| crystal | space group | functional | result |
|---|---|---|---|
| rhombohedral Co₅Pt₂Pd | R3m | EAM (force field) | shear modulus (Hill average) 61.08 GPa; Young's modulus (Hill average) 165.9 GPa; elastic constant C11 302.1 GPa; elastic constant C12 158.6 GPa; elastic constant C13 133.9 GPa; elastic constant C33 298.0 GPa |
| Ga5NPAs3 | Cm | PET-OMat-S+D3(BJ) (machine-learned potential) | shear modulus (Hill average) 49.51 GPa; Young's modulus (Hill average) 123.1 GPa; Poisson's ratio (Hill average) 0.243; Vickers hardness (empirical estimate) 7.476 GPa; longitudinal speed of sound in a polycrystal 5.276 km/s; transverse speed of sound in a polycrystal 3.073 km/s |
| monoclinic CrPdPt₃ | Cm | PET-OMat-S (machine-learned potential) | shear modulus (Hill average) 79.38 GPa; Young's modulus (Hill average) 203.1 GPa; energy of mixing from CrPd4 and CrPt4 in the I4/m structure -13.17 meV/atom; Poisson's ratio (Hill average) 0.279; longitudinal speed of sound in a polycrystal 3.964 km/s; transverse speed of sound in a polycrystal 2.195 km/s |
| tetragonal BaZn₃Ga | I4mm | PET-MAD-S 1.6 (machine-learned potential) | shear modulus (Hill average) 21.27 GPa; Young's modulus (Hill average) 55.33 GPa; elastic constant C11 92.29 GPa; elastic constant C12 10.95 GPa; elastic constant C13 39.45 GPa; elastic constant C33 53.58 GPa |